We ran PBEsol on SrCaGa2H2F8 (I4/mmm, tetragonal) (ε_biax = +2% in the (100) plane, all other strains zero) and found that its average nearest-neighbor distance is 1.944 Å, its minimum distance from F to its nearest neighbors is 1.940 Å and its longest F–X distance (X = first-shell neighbor) is 1.944 Å. When In5Bi3 (I4/mcm, tetragonal) ([110] axis strained by +1.5%, remaining dimensions unchanged) is calculated with PBE, the average nearest-neighbor distance is 3.280 Å, the minimum distance from In to its nearest neighbors is 3.223 Å and the longest In–X distance (X = first-shell neighbor) is 3.950 Å. When MnNi2Zn (Pmmm, orthorhombic) ([010], [100] shear strain component = +4.5%) is calculated with PBE, the average nearest-neighbor distance is 2.479 Å, the minimum distance from Mn to its nearest neighbors is 2.477 Å and the longest Mn–X distance (X = first-shell neighbor) is 3.193 Å. When AsSb3 (Cm, monoclinic) (ε_biax = +1% in the (100) plane, all other strains zero) is calculated with rVV10, the average nearest-neighbor distance is 2.785 Å, the minimum distance from As to its nearest neighbors is 2.708 Å and the longest As–X distance (X = first-shell neighbor) is 2.797 Å.